Simulation summary

At the r2SCAN-L level, VOCl2Br in C2/m (remark: doubtful) shows an electron effective mass of 2.33 m_e.
According to r2SCAN+D3(BJ)-ATM, CsAlSe2 in Ama2 has an electron effective mass of 0.33 m_e.
According to PBEsol, CaSiAs2 in I-42d has an electron effective mass of 0.45 m_e.
At the PBEsol level, Na3Sr3Zn3BiAs2 in Imm2 (remark: doubtful: the gap is so narrow that the bands may be inverted) shows an electron effective mass of 0.23 m_e.
According to PBEsol, pyrochlore Lu2Hf2O7 in Fd-3m has an electron effective mass of 0.50 m_e.
According to r2SCAN, Ba2Se2S in Cmc21 (remark: doubtful) has an electron effective mass of 0.50 m_e.
At the r2SCAN+rVV10 level, SrCu2SiSe2Te2 in C2 shows an electron effective mass of 0.40 m_e.
According to PBEsol, Sr3La3P3TeSe2 in Cm (remark: doubtful) has an electron effective mass of 0.36 m_e.